tetragonal Ag3Sc2Ba [P4/mmm, No. 123] by DFT-PBEsol → formation energy from the elements -0.2 eV per atom
monoclinic WN [Cm, No. 8] by AM05 → average DOS within approximately ±0.2 eV of the Fermi level 0.132 states/eV per atom